First-principles data

crystal & space group & method & remark & highest-frequency Γ mode without LO–TO splitting [1/cm] \\
\hline
Ca4La & R-3m & PET-OMat-S (machine-learned potential) & without LO-TO splitting & 144 \\
monoclinic SnZrSe₄ & P2₁/m & PET-OMAD-S+D3(BJ) (machine-learned potential) & without LO-TO splitting & 256 \\
monoclinic Zn₃BeSeTe₃ & Cm & SevenNet-l3i5 (machine-learned potential) & without LO-TO splitting & 413 \\
tetragonal TiAg₂MgS₄ & I-4 & PBEsol & without LO-TO splitting & 405 \\
orthorhombic Ni₄Pt₃ & Immm & MEAM (force field) & without LO-TO splitting & 250 \\
Co5Ga6 & Immm & MACE-MPA-0 (machine-learned potential) & without LO-TO splitting & 251 \\
orthorhombic VZr₂N₃ & Immm & MACE-MPA-0 (machine-learned potential) & without LO-TO splitting & 526 \\
tetragonal GaInPd₂ & P4/mmm & PBEsol & without LO-TO splitting & 179 \\
rhombohedral Ga₃InLa₄ & R-3m & PBEsol & without LO-TO splitting & 149 \\
trigonal GaIr₃Sc₂ & P-3m1 & PBEsol & without LO-TO splitting & 300 \\
hexagonal ZnTi₃N & P6₃/mmc & PET-OMAD-S (machine-learned potential) & without LO-TO splitting & 832 \\
rhombohedral GaCuAu₂Sc₄ & R-3m & PET-OMat-S (machine-learned potential) & without LO-TO splitting & 212 \\
hexagonal PdBaP & P6₃/mmc & MACE-MPA-0 (machine-learned potential) & without LO-TO splitting & 206 \\
cubic GaAuBa & P2₁3 & PET-OMAD-S (machine-learned potential) & without LO-TO splitting & 204 \\
trigonal Ni₂PdCo & P3m1 & PBEsol & without LO-TO splitting & 301 \\
cubic Rh₄MgSe₈ & F-43m & PET-MAD-S 1.6 (machine-learned potential) & without LO-TO splitting & 298 \\
BaZn2AlGe & I4mm & PBEsol & without LO-TO splitting & 277 \\
monoclinic Pd₂Pt₄Nb & C2/m & PET-OMAD-S (machine-learned potential) & without LO-TO splitting & 197 \\
tetragonal SnNiHf₄ & P4/mcc & PBEsol & without LO-TO splitting & 264 \\
cubic GaNiPdSc & F-43m & SevenNet-l3i5 (machine-learned potential) & without LO-TO splitting & 199 \\
Sr2Ir2Sn & C2/c & PET-OMAD-S (machine-learned potential) & without LO-TO splitting & 192 \\
orthorhombic CdCu₂SiS₂Se₂ & Fmm2 & MACE-MPA-0 (machine-learned potential) & without LO-TO splitting & 425 \\
CsMnVCl6 & P312 & MACE-MPA-0 (machine-learned potential) & without LO-TO splitting & 299 \\
Ti2Ir3Sn2 & R3m & PBEsol & without LO-TO splitting & 252 \\
cubic nickel digermanide & Fm-3m & MACE-MPA-0 (machine-learned potential) & without LO-TO splitting & 192 \\
Mg5Rh4Pd & P4/mmm & PBEsol & without LO-TO splitting & 335 \\
FrScSe2 & P63/mmc & PET-MAD-S 1.6 (machine-learned potential) & without LO-TO splitting & 280 \\
monoclinic InCdCsP₂ & C2/m & MACE-MPA-0+D3(BJ) (machine-learned potential) & without LO-TO splitting & 325 \\
rhombohedral Al₂Pt₄YMg & R-3m & PBEsol & without LO-TO splitting & 385 \\
HfNb2N & P4/nmm & PBEsol & without LO-TO splitting & 556 \\
Mg3Se2Te & Cc & PBEsol & without LO-TO splitting & 291 \\
monoclinic ZrTeSe₄ & C2/m & MACE-MPA-0+D3(BJ) (machine-learned potential) & without LO-TO splitting & 223 \\